First-principles data

formula, symmetry, case, theory, remark, formation energy [eV]
AgAu3, No. 194, "neutral Au monovacancy, Ag-rich case, periodic cell with 24 atoms", PBEsol, -, 0.9
AuGaZr4, No. 124, "neutral antisite Zr on the Au sublattice, 24-atom cell, μi = μi(pure element)", HSE06, doubtful: it includes the strain energy of another functional's geometry, 1.5
W3MoSe2Te6, P-6m2, "neutral Se-on-Te antisite (site 1 of 3), 36-atom cell, from the pure elements", rVV10, -, -0.7
AlPd4ZnZr2, No. 164, "neutral Zn monovacancy, 72-atom cell, μi = μi(pure element)", PBEsol, -, 1.6
YScCu, P31m, "neutral Cu vacancy (3-fold site), 27-atom cell, from the pure elements", r2SCAN, -, 1.1
In4AlP4Sb, Imm2, "neutral Al interstitial, 30-atom cell, from the pure elements", r²SCAN+SOC, doubtful: it includes the strain energy of another functional's geometry, 3.0
AgAl3Ti, No. 160, "neutral Ti monovacancy, 35-atom cell, μi = μi(pure element)", PET-OMat-S (machine-learned potential), -, 2.1
AuSi2SrZn, No. 119, "neutral Sr monovacancy, 25-atom cell, μi = μi(pure element)", r²SCAN+SOC, -, 3.6